r2SCAN+rVV10 predicts that AgCuPt2Sr5Sb4Cl2 [P2/m, No. 10] has an incompressibility of 54 GPa.
DFT-r2SCAN gives the (110) surface of Bi12AuTa3O28 [P1] (remark: perhaps lowered by a distortion) a surface energy σ of 0.62 J m⁻².
r2SCAN+rVV10 gives the actinium gallium nitride Ac2GaN3 [Pnma, No. 62] a modulus of rigidity (G) of 66 GPa and an elastic modulus (E) of 167 GPa.
HSEsol gives the magnesium beryllium telluride MgBe2Te3 [Cc, No. 9] a calculated Eg^dir of 2.97 eV, a calculated SOC-corrected band gap of 2.32 eV, a density ρ of 4.67 g/cm^3 and a ΔE vs. competing phases of 45 meV/atom.
DFT-r2SCAN gives intermetallic Fe3Pt2Al [P2/m, No. 10] (remark: the magnetic order is undecided) a total magnetic moment per atom of 1.52 μB/atom.
DFT-r2SCAN gives NaLiMgZn2Sn2S8 [P-4] a formation energy from the elements of -0.94 eV atom⁻¹.
r2SCAN+rVV10 predicts that intermetallic HoErOs4 [P63mc, No. 186] has an incompressibility of 239 GPa.
DFT-HSE06 gives W3C15As2O15 [P-1, No. 2] a calculated band-gap energy of 2.54 eV.
DFT-r2SCAN predicts that Ag3NaGe2O6 [P1, No. 1] (remark: no self-trapped carrier was found) has a self-trapping energy EST for electrons of 0.00 eV.
DFT-r2SCAN predicts that the (131) surface of Ti2VN3 [C2/m] has an E_vac − EF of 2.90 eV.
DFT-r2SCAN gives TaW7 [P4/mmm] a modulus of rigidity (G) of 147 GPa and an elastic modulus (E) of 381 GPa.
DFT-r2SCAN gives the barium palladium oxide Ba8Pd8O23 [P-1, No. 2] a density ρ of 6.42 g/cm^3, a ΔE vs. competing phases of 32 meV/atom and an atomization energy per atom of 4.58 eV atom⁻¹.